* single tungsten adatom on Ru(0001) whose surface layer is a quarter Mo: RPBE (remark: not checked against measurements; the added element's arrangement is assumed) lowest-barrier direction's hop activation energy 1.032 eV